formula & case & functional & remark & activation barrier (from the adsorbed state) [eV] \\
\hline
TiN (100), bare & reaction [C4H9S]* + RuCpEt(CO)2 → [C4H9S]Ru(C5H5)Et(CO)* + CO (RuCpEt(CO)2 = dicarbonyl(cyclopentadienyl)(ethyl)ruthenium) at a full inhibitor layer of butanethiol (bound by BuSH → C4H9S* + ½ H2; 5.6 per nm²), less one molecule per cell,, 1.78 nm² cell & rev-vdW-DF2//r²SCAN+rVV10 & not checked against measurements; a higher saddle may lie on the way; from a constrained structure, not a true saddle; its electronic state is in doubt; the reference layer relaxed to a lower form & 3.51 \\